GGA-PBEsol run on AuBiO8Te2 [P2], at p = 12 GPa finished: calculated band gap = 0.00 eV
DFT-LDA run on cadmium zinc telluride CdZn3Te4 [P3m1], (0001)-plane biaxial strain: +2.4%, cell clamped out of plane finished: calculated band gap = 0.65 eV
GGA-PBE run on Hf-Cd compound HfCd2 [P63/mmc], (0001)-plane biaxial strain: +2%, cell clamped out of plane finished: calculated band gap = 0.00 eV
optB88-vdW run on Co-Al compound CoAl [R-3m], atomic ordering with C2/m symmetry finished: calculated band gap = 0.00 eV; vs experimental value: CoAl (Pm-3m): band gap 0 eV (metallic, no gap)